Simulation summary

r2SCAN+rVV10 predicts that a single Ni adatom on bare rutile TiO2(110) (prior to any reaction with the substrate) (remark: this method missed its lab check; depends on the slab's thickness) has an E_bind vs. free atom (> 0 if bound) of 2.65 eV.
RPBE//r2SCAN+rVV10 gives the etch step (*C)3CH + CF3(g) → (*C)3C• + CHF3(g) (CF3• taking H) on H-saturated diamond(111) with every topmost C atom capped by one H (computational cell spanning 0.88 nm² in the surface plane) (remark: not checked against measurements) an E_ads = E(surface + reactant) − E(surface) − E(reactant) of 0.07 eV, a ΔE_rxn with reactants and products at infinite separation of -0.32 eV, a final-state energy relative to the separated reactants (products still adsorbed) of -0.29 eV and a desorption energy of the gas-phase product of -0.02 eV.
harmonic transition-state theory on rev-vdW-DF2 gives the cleavage of adsorbed N2H4 into 2 surface-bound NH2 fragments on the (10-15) surface of ruthenium already carrying 1.8 acetylacetonate groups per square nanometer (1.69 nm² cell, acac: acetylacetonate) (remark: this method missed its lab check on clean surfaces' barriers; any barrier to entering the layer is left out) a base-10 logarithm of the reaction probability per incident gas molecule at 300 °C, if not blocked by the layer of 0.0.
DFT-r2SCAN gives a Ga atom (bonded to 5 O; 3.00 Å from the defect) at an O vacancy holding one H (charge -1; as H on metal; the missing O was bonded to 3 Ga; nearest metals Ga at 2.0 Å, Ga at 2.0 Å, Ga at 2.6 Å, Ga at 2.7 Å and Ga at 3.0 Å) in non-crystalline Ga2O3 (remark: such values missed their lab check; a learned potential made the glass; metals trap two of the electrons) a ⁷¹Ga quadrupole coupling constant (C_Q) of 15.8 MHz and an asymmetry ηQ of the quadrupole coupling tensor of 0.35.
r2SCAN+rVV10 gives the etch step (*Ge)(*Si)SiF2 + H(g) → (*Ge)SiHF2 + *Si• (H• breaking the Si-Si back bond; once the site has reacted with 1 F2) on F-covered Si0.5Ge0.5(100) surface (2×1, 1 F on each dimer atom) (at a site with one Si that starts bonded to F at 1.59, F at 1.59, Si at 2.34 and Ge at 2.38 Å, whose 2.34 Å bond breaks, 1.22 nm² cell) (remark: this method missed its lab check on barriers; for an etchant aimed at that atom, though a free one may go elsewhere; no saddle was found; one random arrangement of the alloy; semilocal DFT tends to lower or remove radicals' barriers) an activation barrier with respect to the path's initial configuration of 0.00 eV.
PBEsol on HSE06 geometries gives a Zn atom occupying an Al lattice site adjacent to a C atom occupying an O lattice site (ZnAl–CO) in alpha-aluminum(III) oxide in R-3c (charge +2, spin 1/2, about C1 symmetry, nucleus: C with 2 O at 1.41 to 1.42 Å, 1 Zn at 2.11 Å and 1 Al at 2.18 Å, part of the defect and with the most spin) a ¹³C Fermi contact term a of 83.4 MHz, a dipolar part of the ¹³C hyperfine interaction, (A∥ − A_iso)/2 of 63.0 MHz and a N↑ − N↓ in the atom's Voronoi cell of 0.544 electrons.
ωB97X-D3(BJ) gives the vapor-phase conversion of NiCl2 and Zn(C2H5)2 into Ni(C2H5)Cl and Zn(C2H5)Cl by exchange of ligands a Ni–C internuclear separation for the new bond in the first-listed product of 1.84 Å, a Mayer bond order of the new Ni-C bond in the first product of 1.03, a first product's Hirshfeld charge on nickel of 0.14 e, a Zn–Cl internuclear separation for the new bond in the second-listed product of 2.11 Å, a Mayer bond order of the new Zn-Cl bond in the second product of 1.02 and a Hirshfeld charge at the Zn center of the second product of 0.50 e.
rev-vdW-DF2 predicts that the band of the O-H stretch of weakly hydrogen-bonded OH bonded to Si (the higher in wavenumber of 2 such; 3 modes per cell) at the reacting site before the step O-H* + SiMe3Cl → O-SiMe2Cl* + CH4 on SiO2(101) (α-cristobalite, 4.9 single silanols/nm²) (cell covering 1.6 square nanometres) has a d_avg of the bonds involved in the stretching mode of 0.976 Å.
DFT-HSE06 predicts that S at a substitutional site adjacent to In at a substitutional site (SSi–InSi) in elemental silicon-I (defect charge 0, electron spin 1/2, point symmetry close to C_3v) (remark: probably depends on the cell's size) has a N↑ − N↓ summed over all In atoms of 0.02 electrons, a N↑ − N↓ summed over all S atoms of 0.04 electrons and a N↑ − N↓ summed over all Si atoms of 0.94 electrons.
RPBE//rev-vdW-DF2 predicts that the reaction Ir(CH2CHCHCH2)(Cp)* → Ir(CH2CHCCH2)(Cp)* + H* on Ir(111) precovered with 1.9 (Cp) per nm² (1.61 nm² cell) (remark: the layer has a lower arrangement that the search missed; it binds differently on the clean surface) has a transition-state energy relative to that on the clean surface, both referenced to the gas phase of 0.45 eV.
LAK on r2SCAN geometries predicts that InP (F-43m) with N on 3.12% of the P sites (6.1×10²⁰ cm⁻³) (periodic array of neutral dopants, at the undoped r2SCAN+rVV10 lattice, no spin-orbit coupling) (remark: not checked against measurements) has a no. of free carriers per dopant (host conduction or valence band) of 0.00.
DFT-r2SCAN gives N on Si's site with added H near the SiO2/Si(001) interface, model 3 (0.8 angstroms inside the SiO2 (amorphous) from interface 1) (remark: one site in one model; includes a wider rearrangement of the stack; its rebonding leaves an atom further out short of a bond; not checked against measurements) an energy required to remove the H atom to a free neutral atom at fixed defect charge 0 of 3.15 eV, an energy required to remove the H atom to a free neutral atom at fixed defect charge -1 of 2.80 eV, an energy gained on binding a free hydrogen atom when the Fermi level lies at the valence band maximum of silicon of 3.02 eV, a BE relative to gas-phase atomic H (EF = (EC + EV)/2 of Si, positive = favorable binding) of 3.15 eV and a dissociation energy to release a free H atom with the Fermi level at the CBM of Si (positive if bound) of 3.03 eV.
optB88-vdW//rev-vdW-DF2 predicts that decomposition of surface-bound cyclo[CH(SiI3)CHCHCHCH] to surface cyclopentadienyl and surface SiI3 on CoSi2(110) terminated by both Co and Si (remark: the same calculation in rev-vdW-DF2 missed its lab check) has an intrinsic activation energy of the surface step, from the adsorbed reactant of 0.76 eV and an apparent activation energy relative to the gas-phase reactant of -0.96 eV.
DD-r2SCAN predicts that C on N's site next to Zr on Al's site in wurtzite AlN in P63mc (in its lowest form at each charge) (remark: not checked against measurements) has a relaxation volume for q = -1, EF at the VBM of 13.4 Å3, a defect relaxation volume in charge state -1 at EF = E_CBM of 6.4 Å3, a biaxial strain coefficient of the formation energy ((001) plane, tensile strain positive) in charge state -1, Fermi energy at the valence-band maximum of -511 meV/%, a strain derivative of the defect formation energy for uniaxial stress along [100] (tensile strain positive), charge state -1, EF at the VBM, minimum over defect orientations of -208 meV/% and a formation energy change per unit tensile strain under [100] uniaxial stress, highest value over orientations, q = -1, EF at the valence band maximum of -169 meV/%.
RPBE on rescaled rev-vdW-DF2 geometries predicts that Ni substituting for one Ti atom at a depth of 4.5 Å in Ti(0001) (remark: the same calculation in rev-vdW-DF2 missed its lab check on pure metals; magnetic, but relaxed without spin) has a ΔE_subst with ferromagnetic Ni(s) as source and Ti(s) as sink of -0.16 eV.
PBEsol + non-self-consistent spin-orbit coupling on rescaled r2SCAN geometries gives a freestanding nanowire (growth direction [010], diameter 1.36 nm) of PdSi (palladium monosilicide) in Pnma (34-atom Pd17Si17 repeat unit, axial transport at 300 K) (remark: not checked against measurements) a conductance in the ballistic limit of 7.97 G₀, a ballistic conductance per unit area of 0.428 ×10¹⁵ S/m², a ballistic conductance per unit area relative to bulk of 0.870 and a relative conductivity σ/σ_bulk (constant-τ approximation, same τ for both) of 0.479.
HSE06 ΔSCF on r2SCAN geometries predicts that an O atom (neighbours Ga at 1.84 Å (which has 4 O), Ga at 1.89 Å (4 O), Zn at 1.96 Å (4 O)) in amorphous indium gallium zinc oxide with an atomic ratio of In:Ga:Zn = 1:4:1 (defect-free quenched configuration #7) (remark: not checked against measurements; a learned potential made the glass) has a ΔEB(O 1s) with respect to the pristine-film O average of 0.16 eV.
HSE06 on r2SCAN geometries predicts that a Ga atom (neighbours O at 1.83, 1.86, 1.88 and 1.89 Å; nearest metal Ga at 2.71 Å; 2.32 Å from the defect) at an O vacancy holding one H (charge 0; as H on metal; the missing O was bonded to 3 Ga; nearest metals Ga at 1.7 Å, Ga at 1.9 Å, Ga at 2.3 Å, Zn at 3.4 Å and Zn at 3.7 Å) in amorphous Ga-Zn oxide (Ga:Zn = 1:2) (remark: not checked against measurements; a learned potential made the glass; it may ionize in a larger cell; this method's Ga and In couplings were 30 to 70% too small in two measured radicals; the isotropic part lacks core polarization; this form is never the stable one in HSE06) has a ⁶⁹Ga isotropic hyperfine coupling constant of 98.0 MHz, a ⁶⁹Ga principal hyperfine coupling (smallest in magnitude) of 92.0 MHz, a principal value of A(⁶⁹Ga) with the second-largest magnitude of 94.0 MHz and a ⁶⁹Ga hyperfine tensor eigenvalue of greatest magnitude of 109 MHz.
HISS gives O vacancy in the vicinity of the a-HfO2/a-La2O3 interface (site in the amorphous HfO2 film, 2.2 Å off interface 2, CN = 4 (Hf)) (remark: one site in one model; a metastable level in HSE06; the glass itself may hold the carrier; the same calculation in HSE06 missed its lab check) a defect level (0/-1) above EV of a-La2O3 of 4.63 eV and a defect level (-1/-2) above EV of a-La2O3 of 4.65 eV.
rev-vdW-DF2 predicts that the formation of SiH3SiH2SiH2* and HBr* from Si3H8* and Br* on the silicon-terminated HfSi(210) surface (indexed with b < c < a) (remark: this method missed its lab check; an adsorbate has partly split; close to its periodic image, so may depend on the cell's size; a much lower path may exist; the path's real top is probably higher; only an estimate, as no saddle converged) has an Ea relative to separately adsorbed reactants of 2.67 eV.
RPBE ΔSCF on r2SCAN+rVV10 geometries predicts that a surface Ta atom (bonded to 5 N, and to O and C of the adsorbate; 0.6 Å below the adsorbate-free surface's top heavy atom; one of 2 alike) beside intact adsorbed W(CO)6 on bare cubic TaN(100), distorted (coverage 0.65 per nm²) (remark: its lab check passed, but had no case like this; the thin slab distorts; the surface is metastable, as it has a lower form; a lower magnetic state wasn't used; the slab is probably too thin, so it may be 0.4 eV off; its calibration, in a metal, may not carry over) has a Ta 4f7/2 core-level binding energy (CLBE, Fermi-level reference, aligned to one measured peak) of 23.97 eV.
HISS + one-dimensional multiphonon theory with HSE06 coupling gives an O self-interstitial (O(i)) in ordered Hf0.5Zr0.5O2 in Pc (total spin moment of 0 μB in the +2 charge state and 1 μB in the +1 charge state, with a metastable structure in the +2 charge state) (remark: a lower electronic state was found; one charge is never the lowest (negative U); one vibration describes it poorly; from an extrapolated curve; such values missed their lab check badly, and real capture can be far faster) a direct MPE electron capture cross section at 300 K (initial charge +2) of 1.3e-14 cm².
harmonic transition-state theory on optB88-vdW//rev-vdW-DF2 gives the surface reaction H2O_ads → OH_ads + H_ads on Mo(110) with 2.9 × 10¹⁴ cm⁻² of preadsorbed (CH3)3CN (1.75 nm² of surface per periodic cell) (remark: the same calculation in rev-vdW-DF2 missed its lab check on clean surfaces' barriers) a base-10 logarithm of the forward reaction rate constant in s⁻¹ at 200 °C of 10.5, a base-10 logarithm of the forward reaction rate constant in s⁻¹ at 300 °C of 10.8, a base-10 logarithm of the forward reaction rate constant in s⁻¹ at 400 °C of 11.0 and a log₁₀(k_−1/s⁻¹), reverse step, per site with θ = 1 for each reacting adsorbate, T = 300 °C of -3.1.
DFT-HSE06 predicts that a Si vacancy with added 4 H near the interface of pseudomorphic Si0.75Ge0.25 on Si(001) (at a depth of 3.4 Å in the Si from interface 1) (remark: one site in one model; shallow levels aren't counted) has a thermodynamically stable charge state for all Fermi levels in the Si0.75Ge0.25 gap of 0.00 e.
DD-RSH-CAM gives a Sb atom occupying a Mg lattice site (SbMg) in ordered Mg0.75Cd0.25Te in P-43m (alloy with an ordered atomic arrangement) a zero-phonon line (ZPL) for hole capture at q = 0 of 2.02 eV, a Franck–Condon shift for hole capture at charge 0 of 0.84 eV, a mean phonon energy ħω for hole capture at q = 0 of 12 meV, a Huang–Rhys factor S (lower bound, hole capture, q = 0) of 69.1, a classical barrier for nonradiative hole capture in charge state 0 of 0.41 eV and a PL band maximum ħω_max for radiative capture of a VBM hole in charge state 0 of 1.17 eV.
r2SCAN on HSE06 geometries gives a Sr atom occupying a Zr lattice site adjacent to a C atom occupying an O lattice site (SrZr–CO) in monoclinic zirconium(IV) oxide (charge +1, spin 1/2, on the O site with 3 Zr at a mean 2.09 Å, about C1 symmetry, nucleus: Zr with 6 O at 2.00 to 2.30 Å and 1 C at 2.43 Å, 2.43 Å from the atom with the most spin) (remark: this charge is never the stable one) an e²qQ/h (⁹¹Zr) of -50.0 MHz and a N↑ − N↓ in the atom's Voronoi cell of 0.066 electrons.
CCSD(T)//ωB97X-D3(BJ) gives the gas-phase ion-pair formation e⁻ + ZnCpCl → ZnCl⁻ + Cp⁺ + e⁻ (remark: not checked against measurements) a thermodynamic threshold energy at 0 K of 9.48 eV.
DFT-r2SCAN gives cubic zinc-blende AlN with 16.7% of the cations substituted by Ga and 16.7% by Gd (fully relaxed, single Al32Ga8Gd8N48 SQS) (remark: not checked against measurements; sensitive to the k-mesh or electronic state) an energy relative to the wurtzite phase of 43.8 meV per formula unit.
HSE06 on r2SCAN geometries gives an O atom (bonded to 4 In at 2.18 to 2.28 Å) (the higher in coupling of 2 such) in non-crystalline In-Zn oxide of metal composition In:Zn = 5:1 (defect-free quenched configuration #6) (remark: such values missed their lab check; a learned potential made the glass) an oxygen-17 quadrupolar coupling C_Q of 1.90 MHz.
HSE06 on r2SCAN+rVV10 geometries gives wz-AlN:Ga,Lu with 16.7% Ga and 16.7% Lu as percentages of all cation sites (stress-free, single Al32Ga8Lu8N48 special quasirandom structure, collective polarization reversal through the hexagonal-BN-like intermediate) (remark: not checked against measurements) a ferroelectric switching energy barrier of 239.3 meV per formula unit.
DFT-r2SCAN gives Cd on Zr's site in ZrSiO4 in I41/amd (remark: this charge state isn't settled) a nearest-neighbour Cd–O distance, charge state +1 of 2.06 Å and an off-centre displacement of the Cd atom at charge +1 of 0.30 Å.
DFT-PBEsol predicts that Ag diffusion along the Σ17 (410)[001] symmetric tilt grain boundary in fcc Cu (remark: the same calculation in r2SCAN missed its lab check) has an energy of substitutional Ag relative to the lowest-energy Ag configuration there of 0.00 eV, a relative energy of the substitutional Ag–vacancy pair on Cu sites, referenced to the most stable Ag state there of 0.48 eV and a relative energy of the Ag interstitial or interstitialcy, referenced to the most stable Ag state there of 0.33 eV.